Simulation summary

LDA run on tetragonal Co3Ga2 [P4/mmm, tetragonal] finished: largest spin moment on one atom = 1.707 μB